With r²SCAN, we obtain for Si substituting for Co at the asymmetric 61.9° grain boundary (1 -5 5)/(-7 -1 1) (Σ17) in fluorite CoSi2 (lowest arrangement found, 1.98 antisite atoms per nm²) (remark: not checked against measurements; a lower structure may exist) a mean segregation energy E$_{seg}$ per antisite atom referenced to a substitutional site in bulk CoSi$_2$ (negative = favorable) of -0.72 eV.